Task: estimate the GGA-PBE result for Fe1 N1 (space group I4/mmm, no. 139).
Answer: density of states within about 0.4 eV of the Fermi level 1.024 states/eV per atom and largest spin moment on one atom 2.312 μB